First-principles data

| crystal | symmetry | system | theory | remark | result |
|---|---|---|---|---|---|
| fluorosilicate glass (SiOF) with 7% F (modelled as Si36F8O68) | - | reaction Si-F + HCl → Si-Cl + HF of one molecule with one Si-F bond, at one 1.58 Å bond picked as typical, with the attacked Si bonded to F at 1.58, O at 1.60, O at 1.60 and O at 1.62 Å, and the leaving F to 1 Si | r2SCAN+rVV10 | not checked against measurements; the glass is a bond-switching model | insertion energy of the intact molecule from the gas phase to a site beside the bond in the empty glass -0.44 eV |
| palladium boride Pd₂B | Pnnm | c < a < b setting | r2SCAN + Boltzmann transport with electron-phonon scattering | this method missed its lab check | ρph along the a axis at 295 K 10.3 micro-ohm cm; ρph along the b axis at 295 K 7.64 micro-ohm cm; phonon-limited electrical resistivity along c at 295 K 22.8 micro-ohm cm; electron-phonon resistivity ρe-ph at 295 K (inverse of the orientationally averaged conductivity) 11.0 micro-ohm cm; electron mean free path λ at 295 K, from the ρλ product and the phonon-limited resistivity 10.8 nm |
| amorphous TiO2 with 4.1 OH per nm² | - | reaction O-H* + Ru(tmm)(CO)3 → O-Ru(CO)3(tmm·H)* (Ru(tmm)(CO)3 = tricarbonyl(trimethylenemethane)ruthenium) at a full inhibitor layer of trimethoxy(propyl)silane (bound by Si(nPr)(OMe)3 + H* → SiC5H13O2* + CH4O; 2.0 per nm²), 1.46 nm² cell, gas at 10 Pa | transition-state theory on HSE06-D3(BJ)//r2SCAN+rVV10 | not checked against measurements; one patch of a glass that a learned potential made; with estimated vibrations | log10 of the surface reaction rate constant relative to the adsorbed state, k in s⁻¹, T = 250 °C -8.0 |
| oxygen-deficient Sc-doped rutile TiO₂ (2 Ti-site Sc and 1 O vacancy in 8 f.u.) | - | lowest-energy configuration found, (001) film under +2% biaxial strain, space group Imm2, ideal rutile axes with a ≤ b, single domain, 0 K, constant strain | DFT (LDA) | the same calculation in r2SCAN+rVV10 missed its lab check; undoped rutile TiO2 comes out much too soft | smallest principal component of the static permittivity tensor 18.3; intermediate principal component of the diagonalized static dielectric tensor 37.7; ε_static (largest eigenvalue) 73.8 |